Calculated properties

| crystal | system | method | remark | result |
|---|---|---|---|---|
| the aqueous reaction H2O + GaCl2(AsH2)(H2O) → AsH3 + GaCl2(OH)(H2O) | undissociated molecules at 1 mol/L in pure water, no explicit solvent | PBE0-D3(BJ)/SMD//B3LYP-D4 | checked against only a few measurements | ΔG at 25 °C 12.9 kJ/mol |
| the gas-phase reaction Al(CH3CH(CH2)CH3)2(CH2CHCH2) → Al(CH3CH(CH2)CH3)(CH2CHCH2)(CH3) + CH3CHCH2 | - | RPBE//PBE0-D3(BJ) | not checked against measurements | ΔH_rxn at 298 K 29.8 kJ/mol |
| amorphous In-Ga-Zn oxide (In:Ga:Zn = 10:1:1) | In atom (bonded to 4 O; to 5 O without the defect; 2.58 Å from the defect) at an O vacancy (charge +2; the missing O was bonded to 3 In; nearest metals In at 2.4 Å, In at 2.6 Å, In at 2.9 Å, In at 2.9 Å and Zn at 3.2 Å) | LAK on r²SCAN geometries | such values missed their lab check, which had only other elements; a learned potential made the glass | ¹¹⁵In C_Q -311 MHz |
| non-crystalline In–Ga–Zn oxide with [In]:[Ga]:[Zn] = 5:1:6 | O atom (bonded to 4 Zn; 2.89 Å from the defect) at interstitial H (charge -1; as H on metal; nearest metals Zn at 1.7 Å, In at 2.0 Å, In at 2.8 Å, In at 3.0 Å and Zn at 3.1 Å) | DFT-r2SCAN | not checked against measurements; a learned potential made the glass; usually not the lowest form at this charge; without the cell's charged background, about 0.2 eV higher per unit of positive charge; with the core hole its sign may differ | initial-state O 1s core-level shift (CLS) from the mean O binding energy in the defect-free film -0.08 eV; O 1s BE shift (initial state only, same atom, defective minus pristine) -0.07 eV |
| H-covered Si₀.₇₅Ge₀.₂₅(001) 2×1 surface, epitaxially strained by −1.0% to match Si | reaction PH3(g) + H* → PH2* + H2(g) (exchange with a surface group; the two bonds swap partners) at a surface Si atom, 2.36 nm² cell | r²SCAN+rVV10 | one random arrangement of the alloy | transition-state interatomic distance of the P–Si bond made in the reaction 2.32 Å; R(H-H) in the transition-state geometry, new bond 1.28 Å; R(P-H) in the transition-state geometry, bond broken 1.53 Å; R(Si-H) in the transition-state geometry, bond broken 1.80 Å; lower bound on the size of the imaginary frequency along the reaction coordinate at the TS 1366 cm^-1 |
| oxidative addition Co(CH₂CHCH₂)(CO)₂(g) + H₂(g) → CoH₂(CH₂CHCH₂)(CO)₂(g) | - | CCSD(T)//ωB97X-D3(BJ) | the same calculation in ωB97M-V missed its lab check on activation energies; a large T1 diagnostic; its basis overbinds saddles with such heavy atoms, so the barrier is probably too low | enthalpy change at 298 K from the separated reactants to the singlet activated complex of step 1 of 2 0.3 kJ/mol |
| bare amorphous InGaZnO4 | C atom (bonded to 3 H and C) of intact adsorbed Pt(MeCp)Me3, coverage 0.86 per nm² | r²SCAN ΔSCF on r²SCAN+rVV10 geometries | its lab check passed, but had no case like this; one small patch, and a learned potential made the glass | C 1s binding energy (referenced to the vacuum level of the adsorbate-free surface, calibrated to one measured line) 291.14 eV |
| gas-phase reaction BCl2(NHiPr) → BHCl2 + HN=CMe2 | - | PBE0-D3(BJ) | not checked against measurements; the saddle lies below the separated products | ΔH‡_298K for a single step 214.0 kJ/mol; one-step entropy change on activation at 298 K and 1 bar -6 J/(mol K) |